crystal, space group, case, method, remark, result
cobalt, "P6₃/mmc, #194", "free-standing [2-1-10] nanowire (d = 0.98 nm), 18 atoms per repeat", r2SCAN on rescaled PBEsol geometries, a lower magnetic state may have been missed, maximum magnetic moment per atomic site 1.97 μ_B; minimum atomic magnetic moment m_min (negative when opposite to the largest moment) 1.74 μ_B; net total of the atom-resolved magnetic moments (18-atom cell) 33.73 μ_B
rhodium, "Fm-3m, #225", "free-standing [111] nanowire (d = 0.56 nm), 12 atoms per repeat", PBEsol on rescaled r2SCAN geometries, a lower magnetic state may have been missed, maximum magnetic moment per atomic site 0.82 μ_B; minimum atomic magnetic moment m_min (negative when opposite to the largest moment) 0.56 μ_B; net total of the atom-resolved magnetic moments (12-atom cell) 8.46 μ_B